DFT results

vacancy-ordered double perovskite cesium hexachlorozirconate
functional: r2SCAN+SOC
spin splitting ΔE$_{VB}$: 0.00 meV
linear-in-k valence-band spin-splitting parameter: 0.00 eV Å
conduction-band spin splitting Δ$_c$: 0.00 meV
conduction-band spin-splitting coefficient α: 0.00 eV Å

NaSn$_2$ (space group C2/m)
functional: r2SCAN+SOC
spin splitting ΔE$_{VB}$: 0.00 meV
linear-in-k valence-band spin-splitting parameter: 0.00 eV Å
conduction-band spin splitting Δ$_c$: 0.00 meV
conduction-band spin-splitting coefficient α: 0.00 eV Å